DFT results

WMnIr2 [P4/mmm]
functional: r²SCAN
ε2^inter(0.5 eV): 28
ε2^inter(0.75 eV): 31
ε2^inter(1 eV): 29
ε2^inter(1.25 eV): 28
ε2^inter(1.5 eV): 29
ε2^inter(2 eV): 40

BaPdBi [P63/mmc]
functional: r2SCAN+rVV10
ε2^inter(3 eV): 4.5
ε2^inter(5 eV): 5.4

Nb14RhZn [Cmmm]
functional: r²SCAN
ε2^inter(3 eV): 18
ε2^inter(5 eV): 16

Y3RuAl3Ge2 [P-62m]
functional: r²SCAN
ε2^inter(0.5 eV): 12
ε2^inter(0.75 eV): 16
ε2^inter(1 eV): 18
ε2^inter(1.25 eV): 19
ε2^inter(1.5 eV): 20
ε2^inter(2 eV): 18

Ti6PtTe2 [P-62m]
functional: r²SCAN
ε2^inter(3 eV): 19
ε2^inter(5 eV): 7.9

YTiRu2 [P4/mmm]
functional: r²SCAN
ε2^inter(3 eV): 24
ε2^inter(5 eV): 9.4

Mg2Au2Al [P4/mbm]
functional: r²SCAN
ε2^inter(0.5 eV): 126
ε2^inter(0.75 eV): 62
ε2^inter(1 eV): 43
ε2^inter(1.25 eV): 26
ε2^inter(1.5 eV): 16
ε2^inter(2 eV): 10

Rh2GeP [Pmc21]
functional: r²SCAN
ε2^inter(0.5 eV): 3.0
ε2^inter(0.75 eV): 5.3
ε2^inter(1 eV): 9.4
ε2^inter(1.25 eV): 13
ε2^inter(1.5 eV): 18
ε2^inter(2 eV): 17

Ag2In8Ga [C2/m]
functional: r²SCAN
ε2^inter(3 eV): 5.6
ε2^inter(5 eV): 1.9

Ca2Ag2Zn3 [C2/m]
functional: r²SCAN
ε2^inter(3 eV): 4.3
ε2^inter(5 eV): 3.5

Sr2AuGa3 [P-6m2]
functional: r²SCAN
ε2^inter(3 eV): 5.4
ε2^inter(5 eV): 6.0

TaNbNiPt [P4mm]
functional: r²SCAN
ε2^inter(0.5 eV): 24
ε2^inter(0.75 eV): 39
ε2^inter(1 eV): 41
ε2^inter(1.25 eV): 28
ε2^inter(1.5 eV): 26
ε2^inter(2 eV): 27

BaMg2Ga3 [Cmcm]
functional: r²SCAN
ε2^inter(3 eV): 12
ε2^inter(5 eV): 4.3

LaYAu4 [C2/m]
functional: r²SCAN
ε2^inter(3 eV): 10
ε2^inter(5 eV): 8.1

MnRuPdGa [F-43m]
functional: r²SCAN
ε2^inter(3 eV): 18
ε2^inter(5 eV): 7.5

ThZnGe2 [I4/mmm]
functional: r²SCAN
ε2^inter(3 eV): 27
ε2^inter(5 eV): 10

Y3ScMg4 [P4/mmm]
functional: r²SCAN
ε2^inter(0.5 eV): 38
ε2^inter(0.75 eV): 22
ε2^inter(1 eV): 17
ε2^inter(1.25 eV): 19
ε2^inter(1.5 eV): 22
ε2^inter(2 eV): 17

Y2W2Ge2C [C2/m]
functional: r²SCAN
ε2^inter(0.5 eV): 35
ε2^inter(0.75 eV): 30
ε2^inter(1 eV): 22
ε2^inter(1.25 eV): 21
ε2^inter(1.5 eV): 20
ε2^inter(2 eV): 16

YMg2Ga9 [P4/mmm]
functional: r²SCAN
ε2^inter(3 eV): 10
ε2^inter(5 eV): 3.4

LaY2Si4 [Immm]
functional: r²SCAN
ε2^inter(3 eV): 13
ε2^inter(5 eV): 9.1

Sc3RhGa2AlGe2 [Amm2]
functional: r²SCAN
ε2^inter(3 eV): 18
ε2^inter(5 eV): 10

Hf5SnSb2 [I4/mcm]
functional: r²SCAN
ε2^inter(3 eV): 12
ε2^inter(5 eV): 12

Y2RuZn16 [R3m]
functional: r²SCAN
ε2^inter(0.5 eV): 113
ε2^inter(0.75 eV): 71
ε2^inter(1 eV): 55
ε2^inter(1.25 eV): 39
ε2^inter(1.5 eV): 30
ε2^inter(2 eV): 22

Zn3GaAl12 [P4/mmm]
functional: r²SCAN
ε2^inter(0.5 eV): 125
ε2^inter(0.75 eV): 84
ε2^inter(1 eV): 30
ε2^inter(1.25 eV): 16
ε2^inter(1.5 eV): 15
ε2^inter(2 eV): 37

Y4PdTeSe2 [P2/m]
functional: r2SCAN+rVV10
ε2^inter(0.5 eV): 38
ε2^inter(0.75 eV): 29
ε2^inter(1 eV): 21
ε2^inter(1.25 eV): 12
ε2^inter(1.5 eV): 8.8
ε2^inter(2 eV): 6.9

Y3SiTe2 [Immm]
functional: r2SCAN+rVV10
ε2^inter(3 eV): 7.8
ε2^inter(5 eV): 8.2

LaHfIr2Zn [I-4m2]
functional: r²SCAN
ε2^inter(3 eV): 15
ε2^inter(5 eV): 8.2

La4Cu2O [I4/mmm]
functional: r²SCAN
ε2^inter(3 eV): 8.4
ε2^inter(5 eV): 4.7

NiSnBi [R-3m]
functional: r2SCAN+rVV10
ε2^inter(0.5 eV): 40
ε2^inter(0.75 eV): 42
ε2^inter(1 eV): 45
ε2^inter(1.25 eV): 35
ε2^inter(1.5 eV): 24
ε2^inter(2 eV): 20

Pd15Sn4Bi [P4/mmm]
functional: r²SCAN
ε2^inter(3 eV): 12
ε2^inter(5 eV): 6.2

Ca2LaMg5 [I4/mmm]
functional: r²SCAN
ε2^inter(3 eV): 7.0
ε2^inter(5 eV): 3.0

Zr5Pb3Si [P63/mcm]
functional: r²SCAN
ε2^inter(0.5 eV): 41
ε2^inter(0.75 eV): 26
ε2^inter(1 eV): 22
ε2^inter(1.25 eV): 18
ε2^inter(1.5 eV): 23
ε2^inter(2 eV): 22